CH<sub>3</sub>Cl in No. 14, external pressure of 4 GPa
functional: DFT (LDA)
lowest zone-centre optic mode frequency (negative when imaginary): 63.34 1/cm

HfTe<sub>2</sub> in No. 164
functional: PET-OMAD-S (machine-learned potential)
lowest zone-centre optic mode frequency (negative when imaginary): 93.71 1/cm

ScMn<sub>2</sub>Ga<sub>4</sub> in No. 139
functional: MACE-MPA-0 (machine-learned potential)
lowest zone-centre optic mode frequency (negative when imaginary): 88.06 1/cm

C<sub>10</sub>H<sub>2</sub>F<sub>4</sub>O<sub>2</sub>S in No. 2, external pressure of 1 GPa
functional: r2SCAN+D3(BJ)
lowest zone-centre optic mode frequency (negative when imaginary): 55.53 1/cm

Ca2SnSiP4 in I-4
functional: PET-OMAD-S (machine-learned potential)
lowest zone-centre optic mode frequency (negative when imaginary): 52.44 1/cm

CuYS<sub>2</sub> in No. 115
functional: DFT-PBEsol
lowest zone-centre optic mode frequency (negative when imaginary): 46.79 1/cm
orientationally averaged electronic relative permittivity ε<sub>r</sub>,∞: 7.649
onset of the high-absorption region (α ≥ 10/μm): 2.226 eV
reflectance at 589 nm: 32.94 %
n(589 nm): 3.664
k at 589 nm: 0.315

Ag<sub>2</sub>Sn<sub>3</sub>GeAs<sub>6</sub> in No. 1
functional: MACE-MPA-0 (machine-learned potential)
lowest zone-centre optic mode frequency (negative when imaginary): 31.06 1/cm

MnTe<sub>2</sub> in No. 58
functional: PET-OMat-S (machine-learned potential)
lowest zone-centre optic mode frequency (negative when imaginary): 96.11 1/cm

BaWSe<sub>3</sub> in No. 221
functional: DFT-PBEsol
lowest zone-centre optic mode frequency (negative when imaginary): -33.07 1/cm

Ta<sub>4</sub>VMo in No. 38
functional: MACE-MPA-0 (machine-learned potential)
lowest zone-centre optic mode frequency (negative when imaginary): 96.57 1/cm

La<sub>3</sub>InN<sub>2</sub> in No. 194
functional: PET-OMat-S (machine-learned potential)
lowest zone-centre optic mode frequency (negative when imaginary): 17.61 1/cm

Nb5WMo4 in P4/mmm
functional: DFT-HSE06
lowest zone-centre optic mode frequency (negative when imaginary): 43.04 1/cm

Sr<sub>4</sub>GeSeCl<sub>2</sub> in No. 10
functional: PET-OMAD-S (machine-learned potential)
lowest zone-centre optic mode frequency (negative when imaginary): 50.28 1/cm

Bi<sub>4</sub>SnSe<sub>4</sub> in No. 12
functional: GFN1-xTB (tight binding)
lowest zone-centre optic mode frequency (negative when imaginary): -123.0 1/cm

Sb2Te2Se in Immm
functional: DFT-PBEsol
lowest zone-centre optic mode frequency (negative when imaginary): 30.30 1/cm
reflectance at 589 nm: 68.88 %
k at 589 nm: 5.017
n(193 nm): 1.462
k at 193 nm: 1.538

Sr<sub>2</sub>As<sub>2</sub>O<sub>2</sub>S<sub>3</sub> in No. 12
functional: MACE-MPA-0 (machine-learned potential)
lowest zone-centre optic mode frequency (negative when imaginary): -153.7 1/cm

ZrB<sub>12</sub> in No. 225
functional: CHGNet 0.3.0 (machine-learned potential)
lowest zone-centre optic mode frequency (negative when imaginary): 43.05 1/cm

AgTbLa₂ in Imm2, no. 44
functional: MACE-MPA-0 (machine-learned potential)
remark: not the ground state
lowest zone-centre optic mode frequency (negative when imaginary): 12.14 1/cm

Mn<sub>2</sub>Ir<sub>4</sub>InAl in No. 123
functional: PET-OMat-S (machine-learned potential)
lowest zone-centre optic mode frequency (negative when imaginary): 86.13 1/cm

MgCdZn2O4 in Pm, +2% biaxial strain in the (010) plane
functional: DFT-PBEsol
lowest zone-centre optic mode frequency (negative when imaginary): 65.83 1/cm

Ta<sub>8</sub>Ge in No. 139
functional: DFT-PBEsol
lowest zone-centre optic mode frequency (negative when imaginary): 50.04 1/cm

C<sub>20</sub>H<sub>18</sub>F<sub>2</sub>N<sub>2</sub>O<sub>4</sub> in No. 2, external pressure of 0.5 GPa
functional: r2SCAN+D3(BJ)
lowest zone-centre optic mode frequency (negative when imaginary): 47.18 1/cm

gray As in No. 166, biaxial ε<sub>∥</sub> = -2.4%, (0001) plane
functional: rev-vdW-DF2
lowest zone-centre optic mode frequency (negative when imaginary): 191.6 1/cm

La<sub>2</sub>Co<sub>4</sub>MgZn in No. 38
functional: PET-OMat-S (machine-learned potential)
lowest zone-centre optic mode frequency (negative when imaginary): 40.15 1/cm

LaCuCoP<sub>2</sub> in No. 119
functional: PET-OMat-S (machine-learned potential)
lowest zone-centre optic mode frequency (negative when imaginary): 107.9 1/cm

ScCu<sub>2</sub>Al<sub>3</sub> in No. 191
functional: PET-OMat-S (machine-learned potential)
lowest zone-centre optic mode frequency (negative when imaginary): 51.34 1/cm

ordered K<sub>0.4</sub>Na<sub>0.6</sub>Br in No. 12
functional: PET-MAD-S 1.6+D3(BJ) (machine-learned potential)
lowest zone-centre optic mode frequency (negative when imaginary): 33.48 1/cm

Mn<sub>3</sub>Co<sub>4</sub> in No. 139
functional: MEAM (force field)
lowest zone-centre optic mode frequency (negative when imaginary): 110.4 1/cm

Fr<sub>2</sub>TiH<sub>6</sub> in No. 164
functional: DFT-PBEsol
lowest zone-centre optic mode frequency (negative when imaginary): -742.9 1/cm

Ba2CdBi2 in Cmc21
functional: PET-OMat-S (machine-learned potential)
lowest zone-centre optic mode frequency (negative when imaginary): 36.56 1/cm

C14H22Cl2Cu2N4O2 in P-1, at 4 GPa
functional: rVV10
lowest zone-centre optic mode frequency (negative when imaginary): 21.55 1/cm

LaPdCuCd in R3m
functional: PET-OMat-S (machine-learned potential)
lowest zone-centre optic mode frequency (negative when imaginary): 66.18 1/cm